Calculated properties

w-Al₀.₆₇Sc₀.₃₃N(0001) capacitor (Pt(111) electrodes, shorted, V = 0), 8-cation-plane film, zigzag-chain ordered alloy, fcc Pt electrodes strained in-plane to match the film, sharp interfaces, single domain, W monolayer in place of the interfacial Pt plane of the top electrode, P directed toward the top interface
functional: LDA on r2SCAN+rVV10 geometries
remark: not checked against measurements; an electrode reconstructed
shift in the top-interface electron SBH from the unmodified interface's: -0.62 eV